Calculated properties

## VCuZn6 intermetallic [P4/mmm]
r2SCAN results
calculated E_gap: 0.00 eV

## Sr2AlNbO6 (strontium aluminum niobate) [Fm-3m]
DD-r²SCANH+SOC results
calculated E_gap: 5.45 eV

## ordered Sn0.4Ge0.6 [Imm2]
r²SCAN+rVV10 results
D(E) averaged from about 0.4 eV below to about 0.4 eV above E_F: 0.078 states/eV per atom

## Ga2Al2BP5 [R3m]
PBEsol results
lowest optical-branch frequency at the BZ center (negative for an imaginary mode): 57.60 cm^-1
lattice thermal conductivity (κ_xx + κ_yy + κ_zz)/3 at room temperature: 17.70 W m⁻¹ K⁻¹
κ_ph(300 K) perpendicular to the c axis: 19.33 W m⁻¹ K⁻¹
orientation-averaged phonon thermal conductivity at room temperature for isotopically pure material: 17.96 W m⁻¹ K⁻¹